DFT results

According to PBEsol+D3(BJ), Ba2LiAgCu2As4 (P-4m2) (remark: doubtful: it includes the strain energy of another functional's geometry) has an excess enthalpy over a mechanical mixture of P4/nmm BaAgCuAs2 and P4/nmm BaLiCuAs2 of -15.44 meV/atom.